Calculated properties

Within optB88-vdW//r2SCAN+rVV10, the reaction Ru(EtCp)(dmpd) → C14H19Ru* + H* (by C-H scission; Ru(EtCp)(dmpd) = (2,4-dimethylpentadienyl)(ethylcyclopentadienyl)ruthenium) on clean (111) facet of Cu (simulation cell cross-section 0.88 nm²) (remark: not checked against measurements) is found to have a ΔE, separated reactants → adsorbed products of -0.63 eV. Within r2SCAN ΔSCF on r2SCAN+rVV10 geometries, an O atom (bonded to C, and to 3 W of the surface) of intact adsorbed acetone on uncovered (110) face of tungsten (adsorption density 0.88 nm⁻²) (remark: its lab check passed, but had no case like this) is found to have an O 1s BE (vs. E_F, one-point calibration to experiment) of 531.82 eV. Within RPBE ΔSCF on r2SCAN+rVV10 geometries, a surface Co atom (bonded to 7 Si, and to Al of the adsorbate; 0.5 Å below the adsorbate-free surface's top heavy atom) beside reacted AlH3(NMe3) (split into C3H11AlN (on Co and Si) and H (on Co)) on bare CoSi2(111) slab whose topmost trilayer is Si–Co–Si (adsorption density 0.91 nm⁻²) (remark: its lab check passed, but had no case like this; other products may be lower) is found to have a ΔE_B(Co 2p3/2) relative to the substrate line of 0.09 eV. Within PBEsol, polar orthorhombic (Pca21) ZrO2 with Sn on 6.25% of the cation sites (stress-free, one quasi-random Zr30Sn2O64 cell, uniform polarization reversal with oxygen crossing the cation planes, through Pbcm) (remark: the same calculation in r2SCAN+rVV10 missed its lab check; real films switch at far lower fields) is found to have an E_c,int from the path's maximum slope, forward direction of 14.0 MV/cm and an intrinsic E_c from the steepest slope of the path (backward) of 13.9 MV/cm. polar orthorhombic (Pca21) ZrO2 with Y on 6.25% of the cation sites and compensating vacancies on 1.56% of the O sites (σ = 0, Zr30Y2O63 SQS (one configuration), homogeneous P reversal through P4_2/nmc) was studied in r2SCAN (remark: not checked against measurements), where its polarization reversal barrier equals 30.8 meV per formula unit and its energy of the switched state relative to the initial state, with the dopant sites unchanged equals 14.0 meV per formula unit. Within rev-vdW-DF2, Si loss from SiC(CH3)(NCH3)2* to give Me-amd* + Si* on the Ru(10-11) facet (Me-amd: N,N'-dimethylacetamidinate) is found to have a transition-state C–Si bond length for the bond being broken of 2.16 Å, a ν‡ (magnitude of the imaginary frequency, fixed slab) of 145 cm⁻¹, a net Bader charge on the adsorbate in the activated complex of -0.23 e and a ZPE correction to E_a,fwd of -0.02 eV. C2H6 adsorbed on Mo(110) was studied in detailed balance with unit sticking on optB88-vdW//rev-vdW-DF2 (remark: the same calculation in rev-vdW-DF2 missed its lab check on binding energies), where its log10 of the thermal desorption rate constant k_des in s⁻¹ at 200 °C equals 11.2, its log10 of the thermal desorption rate constant k_des in s⁻¹ at 300 °C equals 11.6 and its log10 of the thermal desorption rate constant k_des in s⁻¹ at 400 °C equals 11.8. A Si atom (bonded to 2 Si at 2.34 to 2.35 Å and 1 Ge at 2.39 Å; 0.0 Å from the defect's centre; 0.7 Å into the Si0.75Ge0.25 from the interface) at a Si dangling bond (backed by two Si and one Ge, a model of the Pb1 centre) (charge -1; 0.7 Å into the Si0.75Ge0.25 from the interface) in a stack of SiO2 on Si0.75Ge0.25(001) strained to Si was studied in HSE06 (remark: one small model of the interface; the alloy is an ordered stand-in), where its silicon partial atomic charge (IAO scheme, ground state) equals -0.36 e. H2S adsorbed on chlorinated α-Al2O3(0001), with 5.1 terminal Cl and 5.1 bridging OH per nm² (coverage 0.73 × 10¹⁴ cm⁻², molecular state) was studied in r2SCAN+rVV10 (remark: not checked against measurements), where its binding energy to the surface (negative if bound) equals -0.40 eV. Interstitial N next to interstitial N in diamond cubic Si [Fd-3m] (charge 0, C2h symmetry, local vibrational mode: the 2nd highest of 8, shared by the defect's N and N) was studied in r2SCAN, where its fractional contribution to the mode's kinetic energy from the defect's other nitrogen atom equals 0.41, its fraction of the mode's kinetic energy on one of the two N atoms of the defect equals 0.41, its largest single-atom fractional contribution to the mode kinetic energy among the 4 Si neighbors 1.73 Å away from the N of the defect equals 0.05, its 2nd largest fractional contribution to the mode kinetic energy among the 4 Si neighbours 1.73 Å away from the N of the defect equals 0.05, its mode KE fraction on one Si at 1.73 Å from defect N (3rd highest of 4 values) equals 0.04 and its squared amplitude of the normalized mass-weighted eigenvector on a Si atom 1.73 Å from the defect N, 4th largest of 4 such values equals 0.04. Within PBE0-D3(BJ), gaseous [Sc(iBu)3]2 is found to have a dipole moment μ of 0.02 D, a HOMO level of -5.95 eV, a calculated HOMO-LUMO energy gap of 5.32 eV, a zero-point vibrational correction of 1890.1 kJ mol⁻¹, a standard entropy S° at 298 K of 973 J/(mol K) and a harmonic ν̃ of the most intense IR band of 3111 cm⁻¹. Within r2SCAN-D4//ωB97X-D3(BJ), the gas-phase dissociation AlCl(OtBu) → Al(OtBu) + Cl (remark: not checked against measurements) is found to have a 0 K bond dissociation energy of 3.29 eV. A Zn atom (bonded to 3 O; to 4 O without the defect; 2.36 Å from the defect) at an O vacancy holding one H (charge -1; as H on metal; the missing O was bonded to 1 Ga and 3 Zn; nearest metals Ga at 1.7 Å, Zn at 2.0 Å, Zn at 2.5 Å, Zn at 2.6 Å and Zn at 3.3 Å) in amorphous In-Ga-Zn-O (In:Ga:Zn = 1:1:4) was studied in r2SCAN (remark: such values missed their lab check; a learned potential made the glass; it may ionize in a larger cell; metals trap two of the electrons, and in HSE06 such forms are almost never as stable as charge +1; includes a lasting rearrangement of the glass), where its ⁶⁷Zn quadrupole coupling constant (C_Q) equals 37.4 MHz and its quadrupolar asymmetry parameter η_Q equals 0.60. Within r2SCAN+rVV10, a C atom (bonded to 3 H and N; one of 2 alike) of intact adsorbed HNMe2 on α-cristobalite SiO2(101) at a surface fluorine coverage of 4.9 nm⁻² (adsorption density 0.61 nm⁻²) is found to have a C–H bond length of 1.09 Å, a C–N bond length of 1.48 Å and a height along the surface normal, measured from the adsorbate-free slab's topmost heavy atom of 1.2 Å. Within DD-r2SCAN, Ga on Zn's site next to a vacancy of O in InGaZnO4 [P2/m] (with its cations ordered, on the O site with 2 Ga + 2 Zn neighbours at a mean 1.99 Å, net spin 1 μB at charge +2 and 0 μB at charge +1, in a metastable form at charge +2) (remark: one charge is never the lowest (negative U); the pair isn't bound at some charges) is found to have a mass-weighted structural difference ΔQ = (Σ m_i ΔR_i²)^½ between charge states +2 and +1 of 4.93 amu^½ Å and a maximum atomic displacement between charge states +2 and +1 of 0.30 Å. The etch step CH2F2(g) → CH2F (on 1 O and 1 Ti) + F (on 1 Ti) (CH2F2 breaking its C-F bond) on bare anatase TiO2(101) (1.16 nm² cell) was studied in RPBE//r2SCAN+rVV10 (remark: not checked against measurements), where its E_a (from the adsorbed state) equals 1.49 eV, its TS energy relative to isolated reactants equals 1.54 eV, its activation energy of the reverse reaction equals 2.01 eV and its ΔE‡_overall (maximum of E_j − E_i with state j after state i) equals 1.54 eV. Ti on Hf's site next to interstitial H in monoclinic HfO2 [P21/c] (charge +1) was studied in r2SCAN (remark: such values missed their lab check), where its initial-state O 1s core-level binding energy shift relative to the pristine crystal for an atom 5.2 Å from the defect center equals 0.36 eV. Within LDA, polar orthorhombic Hf0.5Zr0.5O2 doped with 6.25% Al (cation-site basis) with both compensating (1.56%) and uncompensated (1.56%) vacancies on the O sites (at zero stress, single quasirandom Hf15Zr15Al2O62 supercell without domain walls, tensor axes: 1 long axis, 3 along P (P = 0 in fluorite)) (remark: not checked against measurements) is found to have a piezoelectric strain constant d33 of -2.5 pm/V, a piezoelectric strain constant d31 of -1.0 pm/V, a piezoelectric strain constant d32 of -1.8 pm/V, a piezoelectric strain constant d15 of -2.7 pm/V, a piezoelectric strain constant d24 of 12.2 pm/V and a d33,f of a substrate-clamped film along the c axis of -3.45 pm/V. An In atom (neighbours O at 2.02, 2.10, 2.10 and 2.16 Å; nearest metal In at 3.34 Å; 4.11 Å from the defect) at an O vacancy (charge +1; the missing O was bonded to 3 In and 1 Ga; nearest metals In at 1.6 Å, Ga at 2.0 Å, In at 2.5 Å, In at 2.7 Å and Zn at 3.3 Å) in amorphous In-Ga-Zn-O (In:Ga:Zn = 3:2:1) was studied in HSE06 on r2SCAN geometries (remark: not checked against measurements; a learned potential made the glass; it may ionize in a larger cell; this method's Ga and In couplings were 30 to 70% too small in two measured radicals; the isotropic part lacks core polarization; this form is never the stable one in HSE06), where its ¹¹⁵In hyperfine tensor average (A_xx + A_yy + A_zz)/3 equals 513 MHz, its smallest-magnitude principal value of the ¹¹⁵In hyperfine tensor equals 509 MHz, its intermediate-magnitude principal value of the ¹¹⁵In hyperfine tensor equals 510 MHz and its largest-magnitude principal value of the ¹¹⁵In hyperfine tensor equals 519 MHz. Within PBEsol, cubic Y4PtGa12 [No. 229] (geometry optimized at the r²SCAN level) is found to have a resistivity–mean free path product, constant-λ approximation of 26.8 ×10⁻¹⁶ Ω m². Within r2SCAN ΔSCF on r2SCAN+rVV10 geometries, a Si atom (in C3H9Si; bonded to 3 C, and to Pt of the surface) of reacted SiMe3Cl (split into C3H9Si (on Pt) and Cl (on Pt)) on uncovered (111) face of platinum (adsorption density 0.94 nm⁻²) (remark: its lab check passed, but had no case like this; other products may be lower) is found to have a Si 2p3/2 BE (vs. E_F, one-point calibration to experiment) of 99.02 eV. Within r2SCAN ΔSCF on r2SCAN+rVV10 geometries, an Al atom (bonded to 4 N; one of 2 alike) of gaseous tris(dimethylamido)aluminium dimer ([Al(NMe2)3]2) (in the isolated-molecule limit) (remark: its lab check passed, but lacked some of these elements) is found to have an Al 2p3/2 XPS peak shift in binding energy, referenced to Al with 3 bonded Cl neighbours in AlCl3 vapour of -4.27 eV, an Al 2p3/2 CLS in the initial-state approximation, relative to Al bonded to 3 Cl in an isolated AlCl3 molecule of -3.77 eV and a core-hole screening part of the Al 2p3/2 CLS relative to Al coordinated to 3 Cl in an isolated AlCl3 molecule of -0.50 eV. Within PBEsol on r2SCAN+rVV10 geometries, an unsupported (100) nanosheet comprising 6 cationic layers of orthorhombic Pca21-ZrO2 (P ∥ c, 4 H2O(ads) per face, 26 Å² cell) (remark: the same calculation in r2SCAN+rVV10 missed its lab check) is found to have a γ_surf (mean of both faces, relative to the crystal and free H2O at 0 K) of -1.07 J m-2 and an energy of adsorption on the initially bare film, per H2O (negative when energetically favoured) of -1.014 eV. Within HSE06 on r2SCAN geometries, an In atom (neighbours O at 2.08, 2.11, 2.12, 2.16 and 2.17 Å; nearest metal Ga at 3.16 Å; 4.88 Å from the defect) at an O vacancy holding one H (charge 0; as H on metal; the missing O was bonded to 1 In and 2 Zn; nearest metals Zn at 1.8 Å, Zn at 1.8 Å, In at 2.6 Å, Ga at 3.3 Å and Ga at 3.7 Å) in amorphous In-Ga-Zn-O (In:Ga:Zn = 1:2:1) (remark: not checked against measurements; a learned potential made the glass; this method's Ga and In couplings were 30 to 70% too small in two measured radicals; the isotropic part lacks core polarization; this form is never the stable one in HSE06) is found to have a ¹¹⁵In hyperfine tensor average (A_xx + A_yy + A_zz)/3 of 67.5 MHz, a smallest-magnitude principal value of the ¹¹⁵In hyperfine tensor of 64.3 MHz, an intermediate-magnitude principal value of the ¹¹⁵In hyperfine tensor of 65.0 MHz and a largest-magnitude principal value of the ¹¹⁵In hyperfine tensor of 73.1 MHz.